Simulation summary

rev-vdW-DF2 predicts that Al₃B₅As₈ (space group Pm) (external pressure of 6 GPa) has a longest B–X distance (X = first-shell neighbor) of 2.142 angstrom and a dilatation ΔV/V of -8.097 %.

PBEsol gives FeCo₂NiB₂ (space group Cm) (+1% isotropic strain within the (010) plane) a longest B–X distance (X = first-shell neighbor) of 2.150 angstrom and an ε⊥ (normal to the (010) plane) of -1.049 %.

r2SCAN predicts that FeB₂ (space group Pnma) has a longest B–X distance (X = first-shell neighbor) of 2.216 angstrom.

PBE gives GaB₂As₃ (space group Imm2) (+1% isotropic strain within the (001) plane) a longest B–X distance (X = first-shell neighbor) of 2.163 angstrom and an ε⊥ (normal to the (001) plane) of -0.599 %.

PBEsol gives Fe₂NiPtB₄ (space group Pm) (-3% isotropic strain within the (001) plane) a longest B–X distance (X = first-shell neighbor) of 2.442 angstrom and an ε⊥ (normal to the (001) plane) of 5.004 %.

PBE predicts that FeNi3B2 (space group Fmm2) (-0.75% biaxial strain in the (100) plane) has a longest B–X distance (X = first-shell neighbor) of 2.148 angstrom and an ε⊥ (normal to the (100) plane) of 0.729 %.

PBEsol predicts that In₂BSbAs₂ (space group Imm2) (-1.5% isotropic strain within the (001) plane) has a longest B–X distance (X = first-shell neighbor) of 2.066 angstrom and an ε⊥ (normal to the (001) plane) of 1.329 %.

PBEsol gives LiCuB₂C₂ (space group Imm2) (+0.8% [001] uniaxial strain) a longest B–X distance (X = first-shell neighbor) of 1.611 angstrom and an average transverse strain of -0.202 %.

rev-vdW-DF2 gives GaAl₂BN₄ (space group Pmm2) (external pressure of 2 GPa) a longest B–X distance (X = first-shell neighbor) of 1.473 angstrom and a dilatation ΔV/V of -6.241 %.

PBE+D3(BJ) predicts that GaAl₂B₃N₆ (space group Cm) (+1.5% [010] uniaxial strain) has a longest B–X distance (X = first-shell neighbor) of 1.571 angstrom and an average transverse strain of -0.141 %.

PBE gives Zn₄SbB₃O₁₀ (space group Cm) (+3% [100] uniaxial strain) a longest B–X distance (X = first-shell neighbor) of 1.398 angstrom and an average transverse strain of -0.930 %.

PBEsol gives WCrB₈ (space group C2/m) (+0.8% isotropic strain within the (010) plane) a longest B–X distance (X = first-shell neighbor) of 2.312 angstrom and an ε⊥ (normal to the (010) plane) of -0.358 %.

PBEsol gives TaMnB₂ (space group Amm2) (+0.75% isotropic strain within the (010) plane) a longest B–X distance (X = first-shell neighbor) of 1.806 angstrom and an ε⊥ (normal to the (010) plane) of -0.564 %.

rev-vdW-DF2 gives AlB₂N₃ (space group Fmm2) (external pressure of 1 GPa) a longest B–X distance (X = first-shell neighbor) of 1.514 angstrom and a dilatation ΔV/V of -3.227 %.

PBEsol gives W₂CoB₂ (space group Immm) (+0.5% [100] uniaxial strain) a longest B–X distance (X = first-shell neighbor) of 2.068 angstrom and an average transverse strain of -0.150 %.

PBEsol predicts that Sc3YB2N6 (space group Cm) (-3% biaxial strain in the (100) plane) has a longest B–X distance (X = first-shell neighbor) of 1.355 angstrom and an ε⊥ (normal to the (100) plane) of 2.091 %.

r²SCAN+D3(BJ) gives AlB₇P₈ (space group Pmm2) (external pressure of 4 GPa) a longest B–X distance (X = first-shell neighbor) of 1.904 angstrom and a dilatation ΔV/V of -10.67 %.

LDA gives FeNiB₂ (space group Pmn2₁) a longest B–X distance (X = first-shell neighbor) of 2.156 angstrom.

PBE gives ScTaB₄ (space group Pmmm) (-1.5% isotropic strain within the (001) plane) a longest B–X distance (X = first-shell neighbor) of 1.819 angstrom and an ε⊥ (normal to the (001) plane) of 0.473 %.

PBEsol predicts that CoNiB (space group Fmmm) has a longest B–X distance (X = first-shell neighbor) of 2.111 angstrom.

PBEsol gives Al₅B₂P₇ (space group Imm2) (+3% isotropic strain within the (001) plane) a longest B–X distance (X = first-shell neighbor) of 2.155 angstrom and an ε⊥ (normal to the (001) plane) of -2.568 %.

PBE gives CoNi₃B₂ (space group C2) (-3.6% isotropic strain within the (100) plane) a longest B–X distance (X = first-shell neighbor) of 2.186 angstrom and an ε⊥ (normal to the (100) plane) of 4.160 %.

PBE+D3(BJ) predicts that AlB₇N₈ (space group Pmm2) has a longest B–X distance (X = first-shell neighbor) of 1.510 angstrom.

r2SCAN predicts that Ga₂BP₃ (space group Imm2) has a longest B–X distance (X = first-shell neighbor) of 2.107 angstrom.

PBEsol predicts that WCr2B3 (space group Amm2) (+1% biaxial strain in the (001) plane) has a longest B–X distance (X = first-shell neighbor) of 1.843 angstrom and an ε⊥ (normal to the (001) plane) of -0.667 %.

PBE gives Mn₂AlB₂ MAB phase a longest B–X distance (X = first-shell neighbor) of 1.744 angstrom.

PBEsol gives Al₂B₂N₃Sb (space group Amm2) a longest B–X distance (X = first-shell neighbor) of 1.460 angstrom.

PBE predicts that Fe₂NiB₃ (space group Cmcm) has a longest B–X distance (X = first-shell neighbor) of 2.168 angstrom.

PBEsol gives ZnB₂CSi (space group Pmn2₁) (external pressure of 6 GPa) a longest B–X distance (X = first-shell neighbor) of 2.055 angstrom and a dilatation ΔV/V of -10.16 %.

PBE predicts that NbAlB₄ (space group Pmmm) (+1.2% isotropic strain within the (100) plane) has a longest B–X distance (X = first-shell neighbor) of 1.820 angstrom and an ε⊥ (normal to the (100) plane) of -0.444 %.

PBEsol predicts that BC₂N (space group P222₁) (-1% [001] uniaxial strain) has a longest B–X distance (X = first-shell neighbor) of 1.579 angstrom and an average transverse strain of 0.146 %.